| crystal | case | theory | result |
|---|---|---|---|
| transition state of the gas-phase ligand metathesis of RhHCl2 with SiH4 yielding RhH2Cl and SiH3Cl | triplet pathway | ωB97X-D3(BJ) | length of the forming Si–Cl bond 2.41 angstrom; Si–Cl Mayer bond order (forming bond) 0.58 |
| reactant complex of the gas-phase ligand exchange InCl3 + Si(CH3)3(N(CH3)2) → In(N(CH3)2)Cl2 + SiCl(CH3)3 | multiplicity = 1 | ωB97X-D3(BJ) | Si-Cl bond distance (bond that forms during the reaction) 3.90 angstrom; silicon-chlorine bond order from Mayer analysis for the bond that the reaction forms 0.02 |
| the reactant complex of the gas-phase ligand exchange Ni(tmeda)Cl2 + SiH2I2 → Ni(tmeda)ClI + SiH2ClI | triplet; tmeda: tetramethylethylenediamine | ωB97X-V | Si-Cl bond distance (bond that forms during the reaction) 3.37 angstrom; silicon-chlorine bond order from Mayer analysis for the bond that the reaction forms 0.08 |
| transition state of the gas-phase ligand metathesis of SiCl3CH2CH3 with Zn(C2H5)2 yielding SiCl2(CH2CH3)2 and Zn(C2H5)Cl | S = 0 pathway | ωB97X-D3(BJ) | bond-breaking Si···Cl distance 2.14 angstrom; order of the breaking silicon-chlorine bond from Mayer analysis 0.95; bond-breaking Zn···C distance 2.10 angstrom; order of the breaking zinc-carbon bond from Mayer analysis 0.54; length of the forming Si–C bond 2.31 angstrom; Si–C Mayer bond order (forming bond) 0.52 |